Task: estimate the r2SCAN result for one impact of a neutral 25 eV Ar atom on Cl/Si(100) at a coverage of 10.2 atoms/nm² (starting from the clean p(2×2) buckled-dimer surface) (incident along the normal, aimed at a point 0.1 Å from the highest Si atom, on a line that passes 1.85 Å from Cl 1.0 Å above the top and 0.10 Å from Si at the top, slab at 0 K, at the moment of the greatest force on the projectile) (remark: not checked against measurements; one trajectory, not a mean).
Answer: potential energy (relative to the slab at rest and the projectile far away) 15.33 eV

Q: What does PBEsol on r2SCAN geometries give for one impact of a neutral 25 eV Cl atom on bare (110) face of W (incident along the normal, on a line that passes 0.87 Å from W at the top and 0.84 Å from W 2.1 Å below the top, slab at 0 K, at the moment of the greatest force on the projectile) (remark: not checked against measurements; one trajectory, not a mean)?
A: The potential energy (relative to the slab at rest and the projectile far away) is 12.50 eV.